Simulation summary

We ran r2SCAN ΔSCF on r2SCAN+rVV10 geometries on a C atom (in C5H7CuO2; bonded to O and 2 C; one of 2 alike) of the adsorbed product of the step O-H* + Cu(acac)2 → O-Cu(acac)* + Hacac on α-cristobalite SiO2(101) with 4.9 single silanols per nm² (coverage 0.61 per nm²) (remark: not checked against measurements; the product may have lower forms) and found that its core-level C 1s binding-energy shift (relative to C bonded to 4 H in gaseous CH4) is 2.08 eV, its initial-state part of the C 1s shift (relative to C bonded to 4 H in gaseous CH4) is 4.19 eV and its final-state (screening) part of the C 1s shift (relative to C bonded to 4 H in gaseous CH4) is -2.11 eV.